Calculated properties

Task: estimate the r2SCAN ΔSCF on r2SCAN+rVV10 geometries result for a C atom (in C6H6N; bonded to H and 2 C; one of 5 alike) of the adsorbed product of the step OH* + aniline → NHPh* + H2O on hydroxylated monoclinic HfO<sub>2</sub>(-111) surface (2.3 terminal OH/nm², 2.3 bridging OH/nm²) (coverage = 0.76/nm2) (remark: not checked against measurements; the product may have lower forms).
Answer: core-level C 1s binding-energy shift (relative to C bonded to H and 2 C in gaseous aniline, C-C 1.39 to 1.40 Å) -0.63 eV, initial-state part of the C 1s shift (relative to C bonded to H and 2 C in gaseous aniline, C-C 1.39 to 1.40 Å) 0.61 eV and final-state (screening) part of the C 1s shift (relative to C bonded to H and 2 C in gaseous aniline, C-C 1.39 to 1.40 Å) -1.24 eV

Q: What does HSE06 ΔSCF on r2SCAN+rVV10 geometries give for a C atom (in a molecule with no bond to the surface; bonded to 2 H, O and C; one of 3 alike) of intact adsorbed (3-aminopropyl)triethoxysilane on β-Si3N4(0001) with 6.0 NH2 and 6.0 NH per nm² (coverage 0.67 per nm²) (remark: not checked against measurements)?
A: The core-level C 1s binding-energy shift (relative to C bonded to 2 H, O and C in gaseous APTES) is -0.78 eV.